First-principles data

- c-Si, F_{i}-Au_{Si} pair, q = +2, point group Cs, approximately C_3v: RPBE at r2SCAN's lattice bond length F-Si (at the defect, 64-site cell, one k-point) 1.643 Å
- CH3-functionalized α-cristobalite SiO2(101) with 4.9 Si–CH3 sites/nm², F atom (bonded to Si of the surface) of reacted XeF2 (split into CH3FXe (with CH3 from the slab, with no bond to the surface) and F (on Si)), 0.61 nm⁻² coverage: r2SCAN+rVV10 (remark: other products may be lower) bond length F-Si (to the surface) 1.59 Å, height above the adsorbate-free surface's top heavy atom -0.8 Å